Formula  Symmetry  Theory  Electronic band gap at the r2SCAN+SOC level [eV]  measured
Fr3Sb2Cl9  P-3m1  r²SCAN with spin–orbit coupling  2.24  -
C12H10Cl2N2S2  P21/c  r²SCAN with spin–orbit coupling  2.83  -
RbSnICl2  P21/m  r²SCAN with spin–orbit coupling  2.27  -
RbUO3F  P21/m  r²SCAN with spin–orbit coupling  1.87  -
Ac2SnAt2  R-3m  r²SCAN with spin–orbit coupling  0.39  -
Tl2InCl3  Cmcm  r²SCAN with spin–orbit coupling  2.37  -
BaSnOS  Pbcm  r²SCAN with spin–orbit coupling  2.94  -
Tl3O(OH)  C2/m  r²SCAN with spin–orbit coupling  0.88  -
Cu2HgSiSe2S2  C2  r²SCAN with spin–orbit coupling  0.44  -
Bi2MgPtO6  P21/c  r²SCAN with spin–orbit coupling  1.70  -
Y2AtCl2  C2/m  r²SCAN with spin–orbit coupling  0.82  -
NaLiHfBr6  P-31c  r²SCAN with spin–orbit coupling  3.45  -
C22H13F  P21  r²SCAN with spin–orbit coupling  2.54  -
LaMg3Bi3  P63/m  r²SCAN with spin–orbit coupling  0.31  -
C20H17NO8S2  P1  r²SCAN with spin–orbit coupling  2.80  -
BaSnS2  P21/c  r²SCAN with spin–orbit coupling  2.03  band gap 2.4 eV (monoclinic)